Simulation summary

Within r2SCAN, an indium-for-lead substitution (site 2 of 3) in MgPb<sub>3</sub>SnS<sub>5</sub> [Cm, monoclinic] (substituted fraction x = 1/9) is found to have a calculated largest gap near E<sub>F</sub> of 0.283 eV and a calculated highest occupied to lowest unoccupied eigenvalue gap of 0.000 eV.
Within SOGGA11, a platinum-for-nickel substitution (site 2 of 2) in kagome-staircase nickel orthovanadate (substituted fraction x = 1/6) is found to have a net spin magnetization integrated over the cell of 9.999 μ_B and a highest spin moment of any atom of 1.524 μ_B.
Within evGW0@r²SCAN, orthorhombic BeSiN2 [Pna21] is found to have a calculated largest gap near E<sub>F</sub> of 6.878 eV and a calculated highest occupied to lowest unoccupied eigenvalue gap of 6.878 eV.
Within EV93, a magnesium-for-bismuth substitution in Zr<sub>2</sub>BiAs [P6<sub>3</sub>/mmc, hexagonal] (substituted fraction x = 1/8) is found to have a DOS within ~0.4 eV of E<sub>F</sub> of 0.457 states/eV per atom.
Pb substituting for In (site 3 of 3) in Ba2Ag3In4Ga [C222] (1 in 12) was studied in r²SCAN+rVV10, where its DOS within ~0.4 eV of E<sub>F</sub> equals 0.508 states/eV per atom.
Sr2Cu [C2/m] was studied in HSE06, where its DOS within ~0.2 eV of E<sub>F</sub> equals 0.647 states/eV per atom.
Neutral iridium on the ruthenium site in VRuIr<sub>6</sub> [P4/mmm, tetragonal] (32-atom simulation cell) was studied in PBEsol, where its DOS within ~0.4 eV of E<sub>F</sub> equals 0.901 states/eV per atom.
The (100) surface of Mg2CdZn2Se5 [Imm2] (8.2 Å film) was studied in HSE06, where its calculated minimum direct band gap equals 3.038 eV.
Within HSE06, Co<sub>5</sub>InAl<sub>4</sub> (110) [P4/mmm, tetragonal] (film thickness 8.0 Å) is found to have a calculated E<sub>g</sub> of 0.00 eV.
NaCd<sub>7</sub>O<sub>8</sub> [Fmmm, orthorhombic] (dopants close together) was studied in LDA (remark: doubtful: it includes the strain energy of another functional's geometry), where its pair interaction energy (negative = attractive) equals 0.121 eV.
zirconium ditelluride (110) [C2/m, monoclinic] (film thickness 10.7 Å) was studied in PBEsol, where its E<sub>vac</sub> − E<sub>F</sub> equals 4.44 eV.
A tin-for-gallium substitution (site 1 of 2) in In<sub>3</sub>GaO<sub>6</sub> [R-3, rhombohedral] (substituted fraction x = 1/4) was studied in LDA (remark: doubtful: it includes the strain energy of another functional's geometry), where its substitution energy E<sub>sub</sub> equals 1.27 eV.
An iridium-for-tantalum substitution in α-tantalum hemicarbide [P-3m1, trigonal] (substituted fraction x = 1/18) was studied in r2SCAN, where its a-axis length equals 3.104 Å, its lattice constant c equals 4.912 Å, its average distance from the impurity site to the 3 nearest atoms equals 2.234 Å and its ΔV<sub>atom</sub>/V<sub>atom</sub> equals -0.995 %.
Sr<sub>2</sub>SiGeS<sub>6</sub> [Fm-3m, cubic] was studied in mBEEF, where its formation energy from the elements equals -0.88 eV per atom.
Within r2SCAN, MgNiO<sub>3</sub> (0001) [R-3, rhombohedral] (film thickness 18.0 Å) is found to have an E<sub>vac</sub> − E<sub>VBM</sub> of 7.68 eV.
MoWO<sub>3</sub> [R3c, rhombohedral] was studied in r2SCAN, where its volume per atom equals 10.6 Å^3/atom.
Within r2SCAN, Na6CrFeSi2C2O14 [Pm] (remark: not the ground state) is found to have a magnetization M of 0.31 μB per atom.
A (010) surface slab of La<sub>2</sub>AgSi (approximately 9 Å thick, indexed in the ordered unit cell, with Au on the outermost Ag sites) was studied in r2SCAN, where its E<sub>vac</sub> − E<sub>F</sub> equals 2.81 eV.
Within MGGAC, Ba<sub>2</sub>Nb<sub>5</sub>O<sub>9</sub> [P4/mmm, tetragonal] is found to have a DOS within ~0.4 eV of E<sub>F</sub> of 0.174 states/eV per atom.
Within PET-OMAD-S (machine-learned potential), Ta<sub>2</sub>NbW<sub>3</sub>Al<sub>2</sub> [C2, monoclinic] is found to have a G<sub>Hill</sub> of 90.51 GPa, an E<sub>Hill</sub> of 236.1 GPa, a frequency of the highest optical mode at Γ in the computed cell of 314.2 cm⁻¹, an alloy formation enthalpy from the R32 parent compounds Ta<sub>3</sub>W<sub>3</sub>Al<sub>2</sub> and Nb<sub>3</sub>W<sub>3</sub>Al<sub>2</sub> of -0.519 meV/atom, a Poisson's ratio from the Hill-averaged bulk and shear moduli of 0.304 and a polycrystalline P-wave velocity of 4.845 km/s.
Zn<sub>5</sub>S<sub>4</sub>Te [I-4, tetragonal] was studied in PBEsol (remark: without LO-TO splitting), where its top zone-centre optical mode equals 326 cm⁻¹.
Within PBEsol, a neutral La vacancy (next to 3 Au, 1 La and 12 Ni) in La3Ni8Au [Cm] (36-atom cell) (remark: doubtful: a label or description may not fit the structure that was computed) is found to have a DOS within ~0.4 eV of E<sub>F</sub> of 0.866 states/eV per atom.
Y<sub>2</sub>BiCu<sub>3</sub>O<sub>6</sub> [C2/m, monoclinic] was studied in r2SCAN, where its electron band mass equals 2.07 m_e.
ScCuIn (11-20) [P6<sub>3</sub>/mmc, hexagonal] (film thickness 4.5 Å) was studied in HSE06, where its E<sub>vac</sub> − E<sub>F</sub> equals 4.07 eV.
The neutral hafnium vacancy (next to 3 C and 3 N) in Hf<sub>6</sub>C<sub>3</sub>N<sub>2</sub>O [P-1, triclinic] (36-atom simulation cell) was studied in optB88-vdW, where its DOS within ~0.4 eV of E<sub>F</sub> equals 0.211 states/eV per atom.
A zirconium-for-titanium substitution in SnB<sub>2</sub>TiO<sub>6</sub> [R-3, rhombohedral] (substituted fraction x = 1/4) was studied in HISS (remark: doubtful: the cells may differ in a second way, such as a distortion that only some of them made, so their differences needn't come from the stated change), where its calculated largest gap near E<sub>F</sub> equals 4.045 eV and its calculated highest occupied to lowest unoccupied eigenvalue gap equals 4.045 eV.
Within PBEsol, a neutral In vacancy in InAlO2 [R-3m] (28-atom cell) is found to have a calculated highest occupied to lowest unoccupied eigenvalue gap of 0.000 eV.
GaAl<sub>5</sub>As<sub>3</sub>Sb<sub>3</sub> [P3m1, trigonal] was studied in HSE06, where its calculated largest gap near E<sub>F</sub> equals 0.739 eV and its calculated highest occupied to lowest unoccupied eigenvalue gap equals 0.739 eV.
Within PBEsol, the (100) surface of MnAuAg [I4mm] (8.3 Å film) is found to have an E<sub>vac</sub> − E<sub>F</sub> of 4.29 eV.
Within r2SCAN, the neutral nickel vacancy (site 1 of 2) in AgNiSO<sub>4</sub>F [P-1, triclinic] (32-atom simulation cell) is found to have a net spin magnetization integrated over the cell of 4 μ_B and a highest spin moment of any atom of 1.778 μ_B.
Within HSE06, K<sub>4</sub>Mg<sub>4</sub>As<sub>2</sub>BiSb [I4mm, tetragonal] is found to have a G<sub>Hill</sub> of 17.17 GPa, an E<sub>Hill</sub> of 42.03 GPa, an alloy formation enthalpy from the P4mm parent compounds K<sub>2</sub>Mg<sub>2</sub>AsBi and K<sub>2</sub>Mg<sub>2</sub>AsSb of 0.442 meV/atom, a Poisson's ratio from the Hill-averaged bulk and shear moduli of 0.224, a polycrystalline P-wave velocity of 3.765 km/s and a S-wave velocity of the polycrystalline material of 2.247 km/s.
Within r²SCAN-L, vanadium monoboride [Pnma, orthorhombic] is found to have a DOS within ~0.4 eV of E<sub>F</sub> of 0.304 states/eV per atom.